HSE run on Cr3Si-type V3Ge, +1.8% shear, axes [110] and [001] finished: density of states within about 0.2 eV of the Fermi level = 0.956 states/eV per atom, energy relative to the unstrained cell = -0.261 meV/atom, shear stress = 0.553 GPa
OFR2 run on La2In2O4I3Br [I4mm] finished: mean electron effective mass = 0.42 electron masses
PBEsol+U run on LiNiO6I [P312] finished: hole mass (harmonic mean over directions) = 2.501 m_e, shear modulus (Hill average) = 35.13 GPa, Young's modulus (Hill average) = 90.96 GPa, elastic constant C11 = 243.1 GPa, elastic constant C12 = 85.64 GPa
HLE17 run on In2Ti2O7 [C2/m, no. 12], -1% equibiaxial strain in (001) finished: calculated band gap = 3.45 eV
GGA-PBEsol run on ordered Hg0.75Zn0.25S0.5Te0.5 [P3m1, no. 156], +1.2% equibiaxial strain in (0001) finished: energy relative to the unstrained cell = 2.001 meV/atom, mean in-plane stress, positive in tension = 0.999 GPa
r²SCAN run on ordered CdSe0.75Te0.25 [Cm, no. 8], -1.2% equibiaxial strain in (100) finished: hole mass (harmonic mean over directions) = 0.268 m_e, energy relative to the unstrained cell = 2.506 meV/atom, mean in-plane stress, positive in tension = -0.961 GPa
TM run on RbTlSc2S4 [P-6m2, no. 187] finished: calculated band gap = 1.44 eV
GGA-PBEsol run on ZrNbC2 [P-3m1] finished: formation energy = -0.78 eV per atom
GGA-PBEsol run on BaEuCu2Se2F2 [P4mm, no. 99], +1% equibiaxial strain in (001) finished: density of states within about 0.2 eV of the Fermi level = 0.996 states/eV per atom, spin polarisation near the Fermi level = 98.97 %, largest spin moment on one atom = 6.626 μB, energy relative to the unstrained cell = 0.869 meV/atom, mean in-plane stress, positive in tension = 0.875 GPa
r²SCAN run on Pd5Cu [Cmmm, no. 65], -0.75% equibiaxial strain in (001) finished: longest distance from Cu to its first shell of neighbours = 2.734 Å, strain normal to the (001) plane = 1.108 %
SCAN run on K2Na3Br5 [C2/m] finished: mean electron effective mass = 0.37 electron masses
r²SCAN run on Mg6SnAl [P4/mmm], +0.5% biaxial strain in the (100) plane finished: lattice constant c = 8.820 Å, density = 2.821 g/cm³, mean distance to the nearest neighbour = 3.076 Å, shortest distance from Mg to its first shell of neighbours = 3.062 Å, longest distance from Mg to its first shell of neighbours = 3.175 Å, strain normal to the (100) plane = -0.305 %